Relaxed structures from a DFT study of Ti at the coincidence interface of Cu(111) with Mo(110)

They can include metastable forms and reference structures, such as a clean host or a free molecule. Learned potentials proposed many of the starting structures, and made any amorphous part.

A slab (Cu120Mo64Ti, net moment 1.4 μB), relaxed in r2SCAN with the first 36 atoms held:
185
Lattice="0 8.7579 0 -12.641 0 0 0 0 32.21" pbc="T T F"
Mo -4.735 0.002 13.129
Mo -11.056 0.123 13.102
Mo -7.895 0.065 13.141
Mo -1.576 0.065 13.141
Mo -6.315 2.21 13.139
Mo -3.156 2.21 13.139
Mo -12.635 2.297 13.116
Mo -9.477 2.297 13.116
Mo -7.895 4.444 13.141
Mo -4.735 4.381 13.129
Mo -1.576 4.444 13.141
Mo -11.056 4.502 13.102
Mo -6.315 6.589 13.139
Mo -3.156 6.589 13.139
Mo -12.635 6.676 13.116
Mo -9.477 6.676 13.116
Cu -11.056 3.079 15.319
Cu -11.056 7.458 15.319
Cu -12.337 0.943 15.353
Cu -9.775 0.943 15.353
Cu -7.267 1.236 15.44
Cu -2.204 1.236 15.44
Cu -4.735 1.408 15.365
Cu -8.517 3.266 15.421
Cu -0.954 3.266 15.421
Cu -6.01 3.55 15.396
Cu -3.46 3.55 15.396
Cu -12.337 5.322 15.353
Cu -9.775 5.322 15.353
Cu -7.267 5.615 15.44
Cu -2.204 5.615 15.44
Cu -4.735 5.787 15.365
Cu -8.517 7.645 15.421
Cu -0.954 7.645 15.421
Cu -6.01 7.929 15.396
Cu -3.46 7.929 15.396
Ti 0.001 2.262 4.52
Mo -12.637 0.099 6.415
Mo -12.638 4.424 6.415
Mo -9.489 0.045 6.471
Mo -3.144 0.035 6.479
Mo -6.316 0.052 6.496
Mo -4.721 2.244 6.526
Mo -11.05 2.264 6.497
Mo -7.909 2.254 6.522
Mo -1.581 2.255 6.502
Mo -6.314 4.442 6.496
Mo -9.485 4.476 6.473
Mo -3.142 4.465 6.478
Mo -11.066 6.643 6.478
Mo -7.895 6.633 6.5
Mo -4.735 6.624 6.504
Mo -1.566 6.635 6.484
Mo -12.637 6.641 8.642
Mo -4.736 0.049 8.661
Mo -11.048 0.067 8.655
Mo -7.893 0.059 8.656
Mo -1.584 0.056 8.664
Mo -6.314 2.247 8.654
Mo -3.172 2.246 8.674
Mo -12.637 2.263 8.675
Mo -9.459 2.262 8.665
Mo -7.893 4.449 8.657
Mo -4.737 4.439 8.659
Mo -11.048 4.464 8.656
Mo -1.584 4.453 8.663
Mo -9.475 6.641 8.655
Mo -6.314 6.626 8.662
Mo -3.155 6.626 8.663
Mo -6.316 0.046 10.91
Mo -3.153 0.044 10.915
Mo -12.638 0.08 10.901
Mo -9.477 0.082 10.902
Mo -4.733 2.228 10.908
Mo -11.056 2.281 10.9
Mo -7.897 2.254 10.905
Mo -1.576 2.255 10.914
Mo -6.315 4.425 10.91
Mo -3.153 4.427 10.914
Mo -12.637 4.466 10.901
Mo -9.477 4.464 10.902
Mo -7.896 6.634 10.909
Mo -4.734 6.606 10.912
Mo -1.575 6.634 10.913
Mo -11.057 6.66 10.9
Cu -11.055 0.358 17.43
Cu -12.325 2.563 17.446
Cu -9.786 2.564 17.447
Cu -11.055 4.737 17.431
Cu -12.325 6.942 17.447
Cu -9.786 6.942 17.447
Cu -8.51 0.42 17.477
Cu -0.959 0.419 17.476
Cu -5.98 0.512 17.495
Cu -3.487 0.511 17.495
Cu -7.238 2.664 17.499
Cu -4.734 2.714 17.484
Cu -2.23 2.663 17.499
Cu -8.51 4.799 17.477
Cu -0.959 4.798 17.476
Cu -5.981 4.891 17.495
Cu -3.487 4.89 17.495
Cu -7.238 7.043 17.499
Cu -2.23 7.042 17.499
Cu -4.733 7.093 17.483
Cu -11.055 1.869 19.505
Cu -8.52 1.895 19.532
Cu -0.948 1.893 19.531
Cu -12.321 4.065 19.511
Cu -9.788 4.066 19.512
Cu -11.054 6.247 19.505
Cu -8.52 6.274 19.532
Cu -0.948 6.272 19.531
Cu -12.321 8.444 19.511
Cu -9.788 8.445 19.512
Cu -5.99 1.924 19.563
Cu -3.478 1.923 19.562
Cu -7.253 4.103 19.554
Cu -4.734 4.115 19.564
Cu -2.215 4.101 19.552
Cu -5.99 6.303 19.563
Cu -3.478 6.302 19.562
Cu -7.253 8.482 19.553
Cu -4.734 8.494 19.563
Cu -2.215 8.48 19.552
Cu -12.319 1.157 21.58
Cu -9.791 1.158 21.582
Cu -7.262 1.176 21.613
Cu -4.735 1.18 21.627
Cu -2.207 1.174 21.61
Cu -11.055 3.344 21.576
Cu -8.527 3.357 21.597
Cu -5.998 3.37 21.624
Cu -3.472 3.369 21.622
Cu -0.942 3.354 21.594
Cu -12.319 5.536 21.581
Cu -9.791 5.537 21.583
Cu -7.262 5.555 21.613
Cu -4.735 5.559 21.627
Cu -2.207 5.553 21.61
Cu -11.055 7.723 21.576
Cu -8.527 7.735 21.597
Cu -5.998 7.749 21.624
Cu -3.472 7.747 21.622
Cu -0.942 7.733 21.593
Cu -11.053 0.421 23.637
Cu -12.316 2.612 23.641
Cu -9.79 2.612 23.643
Cu -11.053 4.8 23.637
Cu -12.316 6.991 23.641
Cu -9.79 6.991 23.643
Cu -8.526 0.428 23.655
Cu -5.998 0.436 23.678
Cu -3.468 0.435 23.676
Cu -0.939 0.427 23.652
Cu -7.262 2.623 23.668
Cu -4.733 2.626 23.68
Cu -2.204 2.621 23.666
Cu -8.526 4.807 23.655
Cu -5.998 4.815 23.678
Cu -3.468 4.814 23.676
Cu -0.94 4.806 23.652
Cu -7.262 7.002 23.668
Cu -4.733 7.005 23.68
Cu -2.204 7 23.666
Cu -11.05 1.88 25.683
Cu -8.527 1.885 25.698
Cu -5.997 1.891 25.717
Cu -3.463 1.891 25.715
Cu -0.933 1.884 25.694
Cu -12.312 4.071 25.685
Cu -9.789 4.071 25.688
Cu -7.263 4.078 25.709
Cu -4.73 4.082 25.719
Cu -2.197 4.077 25.706
Cu -11.05 6.259 25.683
Cu -8.527 6.264 25.698
Cu -5.997 6.27 25.717
Cu -3.463 6.27 25.715
Cu -0.933 6.263 25.694
Cu -12.312 8.45 25.685
Cu -9.789 8.45 25.688
Cu -7.263 8.457 25.709
Cu -4.73 8.461 25.719
Cu -2.197 8.457 25.706

A slab (Cu119Mo64Ti, net moment 0.9 μB), relaxed in r2SCAN with the first 36 atoms held:
184
Lattice="0 8.7579 0 -12.641 0 0 0 0 32.21" pbc="T T F"
Mo -4.735 0.002 13.129
Mo -11.056 0.123 13.102
Mo -7.895 0.065 13.141
Mo -1.576 0.065 13.141
Mo -6.315 2.21 13.139
Mo -3.156 2.21 13.139
Mo -12.635 2.297 13.116
Mo -9.477 2.297 13.116
Mo -7.895 4.444 13.141
Mo -4.735 4.381 13.129
Mo -1.576 4.444 13.141
Mo -11.056 4.502 13.102
Mo -6.315 6.589 13.139
Mo -3.156 6.589 13.139
Mo -12.635 6.676 13.116
Mo -9.477 6.676 13.116
Cu -11.056 3.079 15.319
Cu -11.056 7.458 15.319
Cu -12.337 0.943 15.353
Cu -9.775 0.943 15.353
Cu -7.267 1.236 15.44
Cu -2.204 1.236 15.44
Cu -4.735 1.408 15.365
Cu -8.517 3.266 15.421
Cu -0.954 3.266 15.421
Cu -6.01 3.55 15.396
Cu -3.46 3.55 15.396
Cu -12.337 5.322 15.353
Cu -9.775 5.322 15.353
Cu -7.267 5.615 15.44
Cu -2.204 5.615 15.44
Cu -4.735 5.787 15.365
Cu -8.517 7.645 15.421
Cu -0.954 7.645 15.421
Cu -6.01 7.929 15.396
Cu -3.46 7.929 15.396
Mo -12.637 0.074 6.493
Mo -9.474 0.073 6.494
Mo -6.315 0.059 6.5
Mo -3.156 0.059 6.5
Mo -4.736 2.245 6.502
Mo -11.056 2.266 6.493
Mo -7.895 2.256 6.498
Mo -1.577 2.256 6.498
Mo -6.316 4.438 6.5
Mo -3.157 4.438 6.5
Mo -12.638 4.452 6.494
Mo -9.475 4.452 6.493
Mo -11.056 6.645 6.493
Mo -7.894 6.634 6.498
Mo -4.736 6.624 6.502
Mo -1.577 6.635 6.498
Mo -11.057 0.077 8.648
Mo -11.057 4.456 8.648
Mo -7.895 0.066 8.656
Mo -4.735 0.055 8.659
Mo -1.576 0.066 8.656
Mo -6.315 2.248 8.659
Mo -3.156 2.248 8.659
Mo -12.637 2.263 8.651
Mo -9.476 2.263 8.651
Mo -7.895 4.445 8.656
Mo -4.736 4.434 8.659
Mo -1.577 4.445 8.656
Mo -12.637 6.642 8.65
Mo -9.475 6.642 8.651
Mo -6.315 6.627 8.659
Mo -3.156 6.627 8.659
Mo -6.316 0.047 10.911
Mo -3.155 0.047 10.911
Mo -12.638 0.084 10.9
Mo -9.474 0.084 10.899
Mo -4.736 2.228 10.911
Mo -11.056 2.281 10.895
Mo -7.895 2.255 10.909
Mo -1.576 2.255 10.909
Mo -6.316 4.425 10.911
Mo -3.155 4.426 10.912
Mo -12.638 4.463 10.9
Mo -9.474 4.463 10.899
Mo -7.894 6.634 10.909
Mo -4.735 6.607 10.911
Mo -1.577 6.634 10.909
Mo -11.056 6.66 10.894
Cu -11.057 0.36 17.431
Cu -12.325 2.562 17.447
Cu -9.787 2.563 17.447
Cu -11.057 4.736 17.429
Cu -12.326 6.944 17.447
Cu -9.787 6.945 17.447
Cu -8.51 0.421 17.479
Cu -0.961 0.419 17.479
Cu -5.981 0.512 17.495
Cu -3.489 0.512 17.495
Cu -7.241 2.664 17.501
Cu -4.735 2.716 17.483
Cu -2.23 2.663 17.5
Cu -8.511 4.8 17.478
Cu -0.96 4.799 17.477
Cu -5.982 4.893 17.493
Cu -3.489 4.893 17.493
Cu -7.239 7.044 17.5
Cu -2.232 7.043 17.5
Cu -4.735 7.094 17.483
Cu -11.056 1.868 19.507
Cu -8.522 1.896 19.536
Cu -0.949 1.894 19.534
Cu -12.322 4.064 19.511
Cu -9.789 4.065 19.513
Cu -7.251 4.106 19.55
Cu -2.219 4.104 19.548
Cu -11.055 6.244 19.501
Cu -8.521 6.274 19.532
Cu -0.948 6.273 19.531
Cu -12.322 8.443 19.513
Cu -9.79 8.445 19.514
Cu -5.991 1.925 19.562
Cu -3.48 1.924 19.561
Cu -4.735 4.119 19.561
Cu -5.992 6.305 19.564
Cu -3.479 6.304 19.563
Cu -7.255 8.483 19.556
Cu -4.736 8.494 19.566
Cu -2.217 8.481 19.554
Cu -12.319 1.153 21.581
Cu -9.793 1.155 21.584
Cu -7.264 1.178 21.616
Cu -4.736 1.177 21.628
Cu -2.208 1.175 21.612
Cu -11.056 3.341 21.577
Cu -8.525 3.358 21.593
Cu -5.995 3.372 21.62
Cu -3.477 3.371 21.618
Cu -0.946 3.355 21.589
Cu -12.319 5.531 21.58
Cu -9.793 5.533 21.582
Cu -7.261 5.555 21.612
Cu -4.736 5.565 21.628
Cu -2.21 5.553 21.608
Cu -11.056 7.716 21.573
Cu -8.528 7.734 21.601
Cu -3.47 7.748 21.628
Cu -0.943 7.733 21.598
Cu -6.002 7.751 21.63
Cu -11.055 4.792 23.645
Cu -0.946 4.809 23.646
Cu -12.317 6.982 23.64
Cu -9.795 6.984 23.642
Cu -11.057 0.425 23.651
Cu -8.533 0.432 23.66
Cu -6.008 0.44 23.683
Cu -3.463 0.438 23.681
Cu -0.938 0.43 23.657
Cu -12.315 2.607 23.654
Cu -9.796 2.608 23.656
Cu -7.259 2.635 23.662
Cu -4.736 2.623 23.683
Cu -2.212 2.633 23.659
Cu -8.525 4.811 23.65
Cu -5.996 4.819 23.678
Cu -3.476 4.819 23.676
Cu -7.268 7.002 23.675
Cu -4.737 7.015 23.682
Cu -2.203 7 23.672
Cu -8.482 1.888 25.711
Cu -5.98 1.893 25.726
Cu -3.486 1.892 25.723
Cu -0.984 1.884 25.706
Cu -12.339 4.111 25.696
Cu -9.769 4.112 25.701
Cu -7.255 4.075 25.718
Cu -4.734 4.086 25.721
Cu -2.212 4.074 25.712
Cu -11.054 6.262 25.701
Cu -8.503 6.263 25.708
Cu -5.995 6.272 25.72
Cu -3.472 6.271 25.716
Cu -0.964 6.263 25.703
Cu -12.342 8.413 25.696
Cu -9.766 8.414 25.699
Cu -7.256 8.463 25.726
Cu -4.734 8.459 25.721
Cu -2.212 8.463 25.722
Ti -11.053 1.88 25.863
